{"compound": "C–N bond scission of adsorbed CN to C* and N* on Rh(111)", "method": "r2SCAN+rVV10//rev-vdW-DF2", "remark": "not checked against measurements; the slab's lower magnetic state isn't used", "ΔE of reaction with adsorbates at infinite separation [eV]": -0.58}
{"compound": "CH3C(C)CCH2* → CH3CC* + CH2C* step on ruthenium/silicon-terminated CsCl-type RuSi(110)", "method": "rev-vdW-DF2", "remark": "not checked against measurements", "ΔE of reaction with adsorbates at infinite separation [eV]": 0.49}
{"compound": "step with initial state cyclo[CCCHCHCHCH]* and final state CCHCHCHCHC* on Ir (111)", "method": "RPBE//rev-vdW-DF2", "remark": "not checked against measurements", "ΔE of reaction with adsorbates at infinite separation [eV]": -0.09}
{"compound": "OH-terminated amorphous HfO2 (6.7 OH nm⁻²)", "system": "reaction SiMe3(OMe) → SiMe3* + OMe* (with further changes of bonds; SiMe3(OMe) = methoxytrimethylsilane), 1.19 nm² cell", "method": "rev-vdW-DF2//r2SCAN+rVV10", "remark": "not checked against measurements; one patch of a glass that a learned potential made; other bonds change too", "ΔE_rxn (separated reactants → adsorbed products) [eV]": -1.30}
{"compound": "reaction PhEt* + O* → cyclo[C(CHCH3)CHCHCHCHCH]* + OH* on Ru(10-11)", "system": "PhEt: ethylbenzene", "method": "r2SCAN+rVV10//rev-vdW-DF2", "remark": "not checked against measurements", "ΔE of reaction with adsorbates at infinite separation [eV]": -0.09}
{"compound": "clean (10-10)-oriented AlN surface", "system": "reaction H2O(g) → OH* + H* (dissociative adsorption; OH goes to the Al atom and H to the N atom) at two bonded surface atoms (bare Al and bare N), 1.23 nm² cell", "method": "RPBE//r2SCAN+rVV10", "remark": "not checked against measurements", "E(product) − E(separated reactants) [eV]": -2.59}
{"compound": "silicon (100) surface, 2×1 dimer reconstruction, with one hydrogen atom on each dimer atom", "system": "reaction Si-H* + Ru(cymene)(chd) → Si-Ru(cymene)(chd·H)* (Ru(cymene)(chd) = (1,3-cyclohexadiene)(p-cymene)ruthenium), 1.18 nm² cell", "method": "r2SCAN+rVV10", "remark": "not checked against measurements; the path runs on past a lower product", "ΔE_rxn (separated reactants → adsorbed products) [eV]": -0.65}
{"compound": "fluorinated α-Al2O3(0001), with 15.3 F per nm²", "system": "ligand transfer F* + Si(CH3)3(NMe2) → NMe2* + SiF(CH3)3, which hands NMe2 to a top Al atom (originally bonded to 3 O and 3 F), 1.37 nm² cell", "method": "ωB97M-V//r2SCAN+rVV10", "remark": "not checked against measurements; a surface atom is also pulled from its site; the product has a lower form", "energy of the separated products relative to the separated reactants [eV]": 2.33, "energy to desorb the gaseous product [eV]": 0.92}